Simulation summary

Compound; Space group; Functional; Result
Ba3YFe2O9; P-3m1, no. 164; r²SCAN+U; "plasma frequency 2.07 eV; rms Fermi velocity 3.76 ×10⁵ m/s; resistivity times mean free path 44.4 ×10⁻¹⁶ Ω m²; lowest plasma frequency 2.06 eV; highest plasma frequency 2.07 eV; resistivity times mean free path along best axis 43.9 ×10⁻¹⁶ Ω m²"
Ti4MoAu3; P4/mmm, no. 123; r2SCAN; "colour CIELAB (L*) 79; colour CIELAB (a*) -3; colour CIELAB (b*) 5; colour CIELAB (C*) 6"